First-principles data

Q: What does HSE06 give for half-Heusler NbCoGe?
A: The electronic permittivity is 19.1, the refractive index is 4.37, the birefringence is 0.000, the reflectance below the gap is 0.394 and the electronic polarisability is 9.34 Å³ per formula unit.

Q: What does r²SCAN with spin–orbit coupling give for p-type carriers in BaSrZn2O2Te2 (P3m1)?
A: The Seebeck coefficient at 900 K (doping 1e+18 per cm³) is 581 μV/K, the Seebeck coefficient at 900 K (doping 1e+19 per cm³) is 384 μV/K, the Seebeck coefficient at 900 K (doping 1e+20 per cm³) is 196 μV/K and the Seebeck coefficient at 900 K (doping 1e+21 per cm³) is 74 μV/K.

Q: What does r2SCAN give for YPdIn (P-62m)?
A: The phonon energy below which half of the resistivity at 77 K lies is 11 meV.

Q: What does r2SCAN give for ThP (Fm-3m)?
A: The resistivity at 300 K is 14.0 μΩ cm.
Experiment gives it a resistivity of 34 μΩ cm (rocksalt, 293 K, specimen not of high purity or density).

Task: estimate the r2SCAN result for SrCuSbOSe2 (P2_1/m).
Answer: highest polar longitudinal frequency 639 cm-1

Q: What does r2SCAN give for SrVO2(PO4) (P2_1/c)?
A: The isochoric specific heat at 298 K is 0.577 J/(g K).

Task: estimate the r²SCAN with spin–orbit coupling result for CuInSeS (I2_12_12_1) (remark: The undoped crystal's own electrons and holes change the coefficient by 10 μV/K or more up to 10¹⁸ per cm³ at 300 K, up to 10¹⁹ at 600 K and up to 10²⁰ at 900 K, and the second set's often at heavier doping and lower temperature too. Those values, of which some even have their sign reversed, hang on the gap, and on giving electrons and holes the same relaxation time. r2SCAN usually makes a gap too narrow. HSE06 gives these bands a gap of 0.97 eV).
Answer: undoped Seebeck coefficient with scattering by density of states (300 K) -259 μV/K, undoped Seebeck coefficient with scattering by density of states (600 K) -114 μV/K and undoped Seebeck coefficient with scattering by density of states (900 K) -76 μV/K

Q: What does r2SCAN give for LiSmO2 (P2_1/c)?
A: The static permittivity is 17.6.

Task: estimate the HSE06 with spin–orbit coupling result for electrons as charge carriers in PdSeO3 (C2/m).
Answer: Seebeck coefficient at 600 K (doping 1e+18 per cm³) -636 μV/K, Seebeck coefficient at 600 K (doping 1e+19 per cm³) -438 μV/K, Seebeck coefficient at 600 K (doping 1e+20 per cm³) -243 μV/K and Seebeck coefficient at 600 K (doping 1e+21 per cm³) -72 μV/K

Q: What does r²SCAN+U give for VO2(M1) (P2_1/c)?
A: The mean phonon frequency (V) is 282 cm-1 and the mean phonon frequency (O) is 434 cm-1.

Task: estimate the HSE06 with spin–orbit coupling result for electrons as charge carriers in K2Pb2O3 (I2_13).
Answer: highest power factor over relaxation time (with a coefficient of at least 100 microvolt per K, 300 K) 2.7 ×10¹⁰ W/(m K² s) and highest power factor over relaxation time (with a coefficient of at least 100 microvolt per K, 600 K) 11 ×10¹⁰ W/(m K² s)

Task: estimate the r2SCAN result for BaScBSe4 (P2_1/m) (remark: has imaginary modes; without LO-TO splitting).
Answer: top optical phonon 593 cm⁻¹

Q: What does r²SCAN+rVV10 give for SrCa4Se5 (C2/m)?
A: The mean phonon frequency (Sr) is 128 cm-1, the mean phonon frequency (Ca) is 175 cm-1 and the mean phonon frequency (Se) is 129 cm-1.

Task: estimate the r2SCAN result for La2Fe2S5 (Cmc2_1).
Answer: mean phonon frequency (La) 109 cm-1, mean phonon frequency (Fe) 148 cm-1 and mean phonon frequency (S) 222 cm-1

Task: estimate the r2SCAN result for Ba6SnNb4O18 (R-3m).
Answer: highest polar longitudinal frequency 853 cm-1

Task: estimate the r2SCAN result for RbY2CuS4 (Cmcm).
Answer: nearest neighbours (Cu–S) 2.33 Å, nearest neighbours (Y–S) 2.71 Å and nearest neighbours (Rb–S) 3.20 Å

Task: estimate the HSE06 result for Ba2HfMoO6 (I4/mmm).
Answer: electronic permittivity 4.93, refractive index 2.22, birefringence 0.010, reflectance below the gap 0.143 and electronic polarisability 19.1 Å³ per formula unit

Q: What does r²SCAN with spin–orbit coupling give for electrons as charge carriers in Ba2TbSbO6 (Fm-3m)?
A: The Seebeck coefficient at 900 K (doping 1e+18 per cm³) is -577 μV/K, the Seebeck coefficient at 900 K (doping 1e+19 per cm³) is -383 μV/K, the Seebeck coefficient at 900 K (doping 1e+20 per cm³) is -216 μV/K and the Seebeck coefficient at 900 K (doping 1e+21 per cm³) is -105 μV/K.

Task: estimate the r²SCAN with spin–orbit coupling result for p-type carriers in KHC3O2 (P2_1/c) (remark: The holes are so heavy that they may hop rather than move in bands, which the calculation assumes).
Answer: Seebeck coefficient at 600 K (doping 1e+18 per cm³) 820 μV/K, Seebeck coefficient at 600 K (doping 1e+19 per cm³) 622 μV/K, Seebeck coefficient at 600 K (doping 1e+20 per cm³) 423 μV/K and Seebeck coefficient at 600 K (doping 1e+21 per cm³) 218 μV/K

Task: estimate the r2SCAN result for Pb2(BO3)F (P6_3/m).
Answer: static permittivity 18.5

Task: estimate the r²SCAN+U result for CuNi2SbO6 (R3).
Answer: net moment 0.00 μB per atom

Q: What does r2SCAN give for Ag2MgSnS4 (I-4)?
A: The specific heat at 300 K is 0.377 J/(g K).

Task: estimate the r²SCAN+U result for Ba3Nb2VO9 (P-3m1) (at 300 K).
Answer: lattice thermal conductivity 7.2 W/(m K), isotopically pure lattice thermal conductivity 7.2 W/(m K), lattice thermal conductivity in 100 nm grains 4.5 W/(m K), lattice thermal diffusivity 2.9 mm²/s, isochoric heat capacity 2.46 MJ/(m³ K) and heat capacity weighted anharmonic linewidth percent of frequency 1.7

Task: estimate the r2SCAN result for Ba4IrO6 (R-3c).
Answer: volume 17.4 Å³ per atom

Task: estimate the r2SCAN result for TiGa2 (I41/amd).
Answer: resistivity at 300 K (a) 18 μΩ cm and resistivity at 300 K (c) 30 μΩ cm

Task: estimate the r2SCAN result for NiGe2 (Cmce) (at 300 K) (remark: metallic, and in good metals electrons carry most of the heat; the lattice part leaves out scattering by electrons, so may be too high).
Answer: electronic thermal conductivity by Wiedemann Franz at 300 K 43 W/(m K), lattice thermal conductivity (a) 3.1 W/(m K), lattice thermal conductivity (b) 3.4 W/(m K) and lattice thermal conductivity (c) 3.9 W/(m K)

Task: estimate the r2SCAN result for Nb2Ir2InSb (I-42d) (temperature: 600 K).
Answer: frequency below which heat is carried (50%) 60 cm-1 and frequency below which heat is carried (90%) 152 cm-1

Task: estimate the HSE06 with spin–orbit coupling result for p-type carriers in anti-bixbyite Be3N2.
Answer: Seebeck coefficient at 900 K (doping 1e+18 per cm³) 774 μV/K, Seebeck coefficient at 900 K (doping 1e+19 per cm³) 576 μV/K, Seebeck coefficient at 900 K (doping 1e+20 per cm³) 378 μV/K and Seebeck coefficient at 900 K (doping 1e+21 per cm³) 187 μV/K

Q: What does r²SCAN and r²SCAN+rVV10 give for Cd2ZnTe3 (Cc)?
A: The electronic permittivity is 7.65, the ionic permittivity is 2.88, the refractive index is 2.77, the birefringence is 0.013, the reflectance below the gap is 0.220 and the electronic polarisability is 31.8 Å³ per formula unit.

Q: What does r²SCAN+rVV10 give for Sr2ZnSbN (P21/m)?
A: The vibrational free energy (50 K) is 32 meV/atom, the vibrational free energy (100 K) is 27 meV/atom, the vibrational free energy (200 K) is 6 meV/atom, the vibrational free energy (298 K) is -25 meV/atom, the vibrational free energy (600 K) is -164 meV/atom and the vibrational free energy (1000 K) is -408 meV/atom.

Q: What does r²SCAN with spin–orbit coupling give for electrons as charge carriers in KAsO2 (Pbcm)?
A: The highest power factor over relaxation time (300 K) is 20 ×10¹⁰ W/(m K² s), the highest power factor over relaxation time (600 K) is 38 ×10¹⁰ W/(m K² s) and the highest power factor over relaxation time (900 K) is 47 ×10¹⁰ W/(m K² s).

Task: estimate the r²SCAN with spin–orbit coupling result for electrons as charge carriers in Y2SiO4(CO3) (P-1).
Answer: highest power factor over relaxation time (300 K) 16 ×10¹⁰ W/(m K² s), highest power factor over relaxation time (600 K) 18 ×10¹⁰ W/(m K² s) and highest power factor over relaxation time (900 K) 19 ×10¹⁰ W/(m K² s)